Computed values

According to scalar-relativistic r2SCAN, the Ni + Ni system (two neutral atoms in free space) (lowest-lying state found, unrestricted orbitals) has an expectation value of S² at a separation of 2 Å of 2.04.